Q: What does hybrid DFT (HSE06) give for a Ga atom (bonded to 3 N at 1.90 Å; 2.1 Å from the defect's centre; 0.9 Å into the GaN from the interface at the Ga face (0001) of GaN) at an N vacancy with added H (charge +2; 1.4 Å into the GaN from the interface at the Ga face (0001) of GaN) in a stack of pseudomorphic Al0.25Ga0.75N layer on a GaN(0001) substrate (remark: one small model of the interface; the alloy is an ordered stand-in; the passivant doesn't stay bonded at the defect)?
A: The q_IAO(Ga) in the ground state is 0.82 e.

Task: estimate the hybrid DFT (HSE06) result for a Ga atom (bonded to 5 O at 1.79 to 2.16 Å; 2.7 Å from the defect's centre; 4.7 Å into the amorphous InGaZnO4 from the interface) at an O vacancy with added N (charge +5; 2.8 Å into the amorphous InGaZnO4 from the interface) in a stack of amorphous InGaZnO4 capped with amorphous SiO2 (model no. 2) (remark: one small model of the interface; includes a wider rearrangement of the stack; an unsure alignment; atoms move off their sites; the defect has rebonded away from its first site).
Answer: q_IAO(Ga) in the ground state 1.05 e

Q: What does hybrid DFT (HSE06) give for a Ga atom (bonded to 2 N at 1.92 to 1.95 Å and 2 O at 1.93 to 1.97 Å; 1.8 Å from the defect's centre; 0.9 Å into the GaN from the interface at the Ga face (0001) of GaN) at an N vacancy (charge +3; 1.5 Å into the GaN from the interface at the Ga face (0001) of GaN) in a stack of GaN(0001)–Al2O3 interface structure (remark: one small model of the interface; the glass has partly ordered; includes a wider rearrangement of the stack; atoms move off their sites)?
A: The q_IAO(Ga) in the ground state is 1.00 e.